DFT results

With HSE06 on r2SCAN geometries, we obtain for a Zn atom (bonded to 4 O; 2.66 Å from the defect) at an O vacancy holding one H (charge +1; as H on metal; the missing O was bonded to 3 In and 1 Zn; nearest metals In at 2.1 Å, In at 2.1 Å, In at 2.5 Å, Zn at 2.7 Å and Ga at 3.1 Å) in amorphous phase of InGaZnO<sub>4</sub> (3 K/ps quench) (remark: such values missed their lab check; a learned potential made the glass) a ⁶⁷Zn quadrupole coupling C_Q (eQV_zz/h) of 22.0 MHz.

With HSE06 on r2SCAN geometries, we obtain for a Zn atom (with a share of the trapped electrons; neighbours O at 2.03, 2.03 and 2.07 Å; nearest metal In at 2.62 Å; 2.39 Å from the defect) at interstitial H (charge -1; as a hydroxyl; nearest metals Zn at 2.4 Å, In at 2.6 Å, Zn at 2.6 Å, In at 2.7 Å and Zn at 2.9 Å) in amorphous phase of In-Ga-Zn-O with 5:1:3 cation stoichiometry (remark: such values missed their lab check; a learned potential made the glass; it may ionize in a larger cell; metals trap two of the electrons, and in HSE06 such forms are almost never as stable as charge +1; includes a lasting rearrangement of the glass) a ⁶⁷Zn quadrupole coupling C_Q (eQV_zz/h) of 23.1 MHz and a quadrupolar asymmetry of 0.43.

With HSE06 on r2SCAN geometries, we obtain for a Zn atom (bonded to 4 O; 3.93 Å from the defect) at interstitial H (charge +1; as a hydroxyl; nearest metals Ga at 2.4 Å, Zn at 2.4 Å, Zn at 2.4 Å, Zn at 2.7 Å and Zn at 2.9 Å) in non-crystalline Ga-Zn oxide of metal composition Ga:Zn = 1:2 (remark: such values missed their lab check; a learned potential made the glass; includes a lasting rearrangement of the glass) a ⁶⁷Zn quadrupole coupling C_Q (eQV_zz/h) of -27.5 MHz.

Calculations on a Zn atom (bonded to 4 O; 3.86 Å from the defect) at interstitial H (charge -1; as H on metal; nearest metals Zn at 1.7 Å, Zn at 1.9 Å, Zn at 2.3 Å, Zn at 2.6 Å and Zn at 3.1 Å) in non-crystalline In-Zn oxide of metal composition In:Zn = 1:5 with LAK on r2SCAN geometries (remark: such values missed their lab check; a learned potential made the glass; usually not the lowest form at this charge) yield a ⁶⁷Zn quadrupole coupling C_Q (eQV_zz/h) of 29.7 MHz.

Calculations on a Zn atom (bonded to 4 O; 2.82 Å from the defect) at interstitial H (charge +1; as a hydroxyl; nearest metals Zn at 2.4 Å, Zn at 2.5 Å, In at 2.6 Å, Ga at 2.6 Å and In at 2.7 Å) in amorphous phase of In-Ga-Zn-O with 1:3:2 cation stoichiometry with DFT-r2SCAN (remark: such values missed their lab check; a learned potential made the glass) yield a ⁶⁷Zn quadrupole coupling C_Q (eQV_zz/h) of 23.0 MHz and a quadrupolar asymmetry of 0.77.

Calculations on a Zn atom (bonded to 6 O; 3.91 Å from the defect) at an O vacancy holding one H (charge -1; as H on metal; the missing O was bonded to 1 In and 2 Zn; nearest metals Zn at 1.6 Å, Zn at 1.9 Å, In at 2.0 Å, Zn at 3.0 Å and Zn at 3.1 Å) in amorphous phase of In-Ga-Zn-O with 1:1:2 cation stoichiometry with LAK on r2SCAN geometries (remark: such values missed their lab check; a learned potential made the glass; it may ionize in a larger cell; metals trap two of the electrons, and in HSE06 such forms are almost never as stable as charge +1) yield a ⁶⁷Zn quadrupole coupling C_Q (eQV_zz/h) of -17.0 MHz.

With LAK on r2SCAN geometries, we obtain for a Zn atom (bonded to 3 O; 3.22 Å from the defect) at interstitial H (charge -1; as H on metal; nearest metals Zn at 1.7 Å, Ga at 1.8 Å, In at 2.6 Å, Ga at 3.2 Å and Zn at 3.2 Å) in amorphous phase of In-Ga-Zn-O with 3:1:2 cation stoichiometry (remark: such values missed their lab check; a learned potential made the glass; usually not the lowest form at this charge) a ⁶⁷Zn quadrupole coupling C_Q (eQV_zz/h) of -50.3 MHz.

With DFT-r2SCAN, we obtain for a Zn atom (bonded to 4 O; 3.21 Å from the defect) at interstitial H (charge -1; as H on metal; nearest metals Zn at 1.6 Å, Zn at 1.7 Å, Zn at 3.2 Å, Zn at 3.2 Å and Zn at 3.2 Å) in non-crystalline Ga-Zn oxide of metal composition Ga:Zn = 1:5 (remark: such values missed their lab check; a learned potential made the glass; usually not the lowest form at this charge) a ⁶⁷Zn quadrupole coupling C_Q (eQV_zz/h) of 19.3 MHz and a quadrupolar asymmetry of 0.83.